Calculated properties

Ga2PCl (Pmn21, orthorhombic) by PBE (remark: doubtful: the gap is so narrow that the bands may be inverted) → effective mass of electrons 0.31 m_0